First-principles data

## (112̄0) hexagonal Ti₄GaC₂S surface [P6̄m2], 6.2 Å film
LDA results
density of states within about 0.2 eV of the Fermi level: 0.597 states/eV per atom

## cubic Ba₂LaRhO₆ (barium lanthanum rhodium oxide) [Fm3̄m], (110) face, 9.0 Å film
HSE06 results
density of states within about 0.2 eV of the Fermi level: 0.161 states/eV per atom
spin polarisation near the Fermi level: -100 %
largest spin moment on one atom: 1.084 μB

## tetragonal Ni₆SnSe₂ (nickel tin selenide) [I4mm], (100) face, 3.6 Å film
HSE06 results
density of states within about 0.2 eV of the Fermi level: 0.396 states/eV per atom

## trigonal U₄ReOsAl₆ intermetallic [P3̄m1], (101̄0) face, 4.5 Å film
rVV10 results
density of states within about 0.2 eV of the Fermi level: 1.487 states/eV per atom
spin polarisation near the Fermi level: 30.85 %
largest spin moment on one atom: 1.043 μB

## FeCo5Pd2 [P3m1], (11-20) surface, 3.8 Å film
r²SCAN results
density of states within about 0.2 eV of the Fermi level: 0.839 states/eV per atom
spin polarisation near the Fermi level: -61.53 %
largest spin moment on one atom: 3.277 μB

## tetragonal CrFe₂Al intermetallic [P4/mmm]
r2SCAN-L results
density of states within about 0.2 eV of the Fermi level: 0.772 states/eV per atom
mean Fermi velocity: 1.982 10⁵ m/s
spin polarisation near the Fermi level: 66.19 %
largest spin moment on one atom: 1.028 μB

## orthorhombic YNi₂Zn intermetallic [Pmma], (001) face, 19.6 Å film
r²SCAN results
density of states within about 0.2 eV of the Fermi level: 0.639 states/eV per atom

## tetragonal CoPtNi₃ intermetallic [I4mm], (110) face, 5.5 Å film
PBEsol results
density of states within about 0.2 eV of the Fermi level: 1.579 states/eV per atom
spin polarisation near the Fermi level: -60.01 %
largest spin moment on one atom: 1.946 μB

## rhombohedral BaLa₂Co intermetallic [R3m], (112̄0) face, 4.1 Å film
r²SCAN results
density of states within about 0.2 eV of the Fermi level: 1.052 states/eV per atom

## tetragonal Zr₂ZnIn intermetallic [I4/mmm], (100) face, 6.5 Å film
HSE06 results
density of states within about 0.2 eV of the Fermi level: 0.703 states/eV per atom

## tetragonal Ta₄FeRh intermetallic [P4/mcc], (101) face, 7.8 Å film
r²SCAN results
density of states within about 0.2 eV of the Fermi level: 0.998 states/eV per atom

## Sc2Au2Zn3, (100) film, about 9 Å thick (on the ordered crystal's own axes), with Cu for the outermost Au
HSE06 results
density of states within about 0.2 eV of the Fermi level: 0.496 states/eV per atom

## Ta2MoGa [P4/mmm], (110) surface, 9.4 Å film
HSE06 results
density of states within about 0.2 eV of the Fermi level: 0.539 states/eV per atom

## Ag2Cu7 [I4/mmm]
LDA results
density of states within about 0.2 eV of the Fermi level: 0.295 states/eV per atom

## orthorhombic LiO₃ (lithium oxide) [Imm2]
MS1 results
density of states within about 0.2 eV of the Fermi level: 0.192 states/eV per atom
mean Fermi velocity: 3.472 10⁵ m/s

## Rb3O4F [I4/mmm]
PBEsol results
density of states within about 0.2 eV of the Fermi level: 1.362 states/eV per atom

## tetragonal CsCuF₃ (cesium copper fluoride) [P4/mbm]
SOGGA results
density of states within about 0.2 eV of the Fermi level: 0.231 states/eV per atom
spin polarisation near the Fermi level: 2.86 %
largest spin moment on one atom: 0.133 μB

## tetragonal BaCoRhGe₂ (barium cobalt rhodium germanide) [I4̄m2], (100) face, 8.1 Å film
PBEsol results
density of states within about 0.2 eV of the Fermi level: 0.626 states/eV per atom

## monoclinic Pt₄CuGa intermetallic [C2/m], (100) face, 16.5 Å film
PBEsol results
density of states within about 0.2 eV of the Fermi level: 0.659 states/eV per atom

## AlB2-type BaGa2 [P6/mmm], (11-20) surface, 8.7 Å film
PBEsol results
remark: doubtful
density of states within about 0.2 eV of the Fermi level: 0.717 states/eV per atom

## monoclinic Nb₁₀Mo intermetallic [C2/m], (001) face, 18.5 Å film
HSE06 results
density of states within about 0.2 eV of the Fermi level: 1.032 states/eV per atom

## tetragonal VO (vanadium oxide) [P4/nmm], (100) face, 9.8 Å film
HISS results
density of states within about 0.2 eV of the Fermi level: 0.084 states/eV per atom

## hexagonal Mg₃Y₂Cu intermetallic [P6₃/mmc], (101̄0) face, 5.1 Å film
SG4 results
remark: doubtful
density of states within about 0.2 eV of the Fermi level: 1.162 states/eV per atom

## trigonal SrLaPd₂As₂ (strontium lanthanum palladium arsenide) [P3̄m1], (112̄0) face, 8.6 Å film
HSE06 results
density of states within about 0.2 eV of the Fermi level: 0.353 states/eV per atom

## Sc2ZnGa [Fm-3m], (110) surface, 7.0 Å film
PBEsol results
density of states within about 0.2 eV of the Fermi level: 0.911 states/eV per atom

## hexagonal TaNiGa intermetallic [P6̄2m], (101̄0) face, 16.3 Å film
r²SCAN results
density of states within about 0.2 eV of the Fermi level: 0.650 states/eV per atom

## tetragonal Au₄GaSnSb₂ (gold gallium tin antimonide) [I4/mmm], (100) face, 11.2 Å film
PBEsol results
density of states within about 0.2 eV of the Fermi level: 0.478 states/eV per atom

## tetragonal Nb₅In intermetallic [P4/mmm], (101) face, 9.6 Å film
LDA results
density of states within about 0.2 eV of the Fermi level: 0.862 states/eV per atom

## HfRh6Al5 [Cmmm], (010) surface, 6.3 Å film
PBEsol results
remark: doubtful
density of states within about 0.2 eV of the Fermi level: 0.719 states/eV per atom

## Co2Cu5 [I4/mmm]
vdW-DF-cx results
density of states within about 0.2 eV of the Fermi level: 0.676 states/eV per atom
spin polarisation near the Fermi level: -52.52 %
largest spin moment on one atom: 1.483 μB

## orthorhombic CeAgSi₂ (cerium silver silicide) [Cmcm], (001) face, 4.1 Å film
PBEsol results
density of states within about 0.2 eV of the Fermi level: 2.168 states/eV per atom
spin polarisation near the Fermi level: 68.08 %
largest spin moment on one atom: 0.531 μB

## (110) tetragonal ordered Zr₂.₅Ti₀.₅Zn₂ surface [P4/mmm], 6.9 Å film
r²SCAN results
density of states within about 0.2 eV of the Fermi level: 1.056 states/eV per atom